Simulation summary

- oxygen vacancy with 2 incorporated hydrogen atoms near the interface of amorphous Al₂O₃ on amorphous InGaZnO₄, a-Al₂O₃ side of interface 2, d = 0.4 Å: TASK (remark: one site in one model; a metastable level in HSE06; the same calculation in HSE06 missed its lab check) +1/0 trap level above the valence band edge of amorphous InGaZnO₄ 0.95 eV
- oxygen vacancy with incorporated nitrogen near the interface between amorphous SiO₂ and the amorphous InGaZnO₄ beneath it, a-InGaZnO₄ side of interface 1, d = 0.8 Å: HSE06 (remark: one site in one model; a metastable level; the glass itself may hold the carrier; this method missed its lab check) +1/0 trap level above the valence band edge of amorphous InGaZnO₄ 1.74 eV